Task: estimate the r2SCAN+D3(BJ) result for Zn₃Al₃Ga₂ in R-3m, No. 166 (remark: doubtful: it includes the strain energy of another functional's geometry).
Answer: enthalpy of mixing ΔH_mix from the R-3m end members Zn₃Ga₅ and Zn₃Al₅ 8.985 meV/atom